Computed values

Crystal & Symmetry & System & Theory & Remark & Result \\
\hline
Al4C2Ge & R3m, rhombohedral & 3 GPa & PBE & doubtful: the k-mesh, or the interpolation on it, may be too coarse & total DOS at the Fermi energy 0.251 states/eV per atom \\
Ni2AgSn & Fm-3m & +2.4% biaxial strain in the (111) plane & revPBE & - & total DOS at the Fermi energy 0.617 states/eV per atom; Fermi velocity averaged over the Fermi surface 5.833 10⁵ m/s \\